{"compound": "Mg4SnSiO8", "space_group": "F-43m", "method": "r2SCAN", "transverse speed of sound in a polycrystal [km/s]": 4.560, "elastic Debye temperature [K]": 694.1}
{"compound": "Pt2NbSi3", "space_group": "Pmc21", "system": "zinc atom occupying a silicon lattice site (next to 1 Nb, 5 Pt and 2 Si), substitution level 1/12", "method": "r2SCAN+D3(BJ)-ATM+SOC", "remark": "doubtful: it includes the strain energy of another functional's geometry", "substitution energy [eV]": 1.10}